Within r²SCAN, MnO [P4/nmm] is found to have a magnetic moment per atom of 0.00 Bohr magnetons per atom. Within r2SCAN+rVV10, hexagonal Rh2SbTe2 [P6_3/mmc] is found to have a magnetic moment per atom of 0.00 Bohr magnetons per atom.